Computed values

free-standing (101)-cut membrane of rutile-structured TiO2 (P42/mnm) comprising 6 cationic layers, εxx = εyy = +2%, clean slab | HSE06 on r²SCAN+rVV10 geometries (remark: not checked against measurements) | specific surface energy (mean of both faces, relative to the equally strained crystal): 1.05 J/m² | absolute vacuum-level difference between the two surfaces: 0.01 eV